DFT results

| compound | case | theory | average length of the stretching bonds [Å] |
|---|---|---|---|
| SiO2(101) (α-cristobalite, 4.9 single silanols/nm²) | band of the Si-O stretch of OH bonded to Si (mixed with the motion of the slab's own bonds; 2 modes per cell) at the reacting site before the step O-HfBr3* + H → O-HfBr2* + HBr (earlier: HfBr4 binds at O-H and loses Br as HBr), A_cell = 1.6 nm² | rev-vdW-DF2 | 1.640 |